DFT results

Within r2SCAN meta-GGA, Ge2O7SrTi in C2, no. 5 is found to have an average self-force constant of Sr of 158 N/m, an average self-force constant of Ti of 337 N/m, an average self-force constant of Ge of 559 N/m and an average self-force constant of O of 253 N/m.

Within r²SCAN+rVV10, MgTe in R3m is found to have an average self-force constant of Mg of 81 N/m and an average self-force constant of Te of 93 N/m.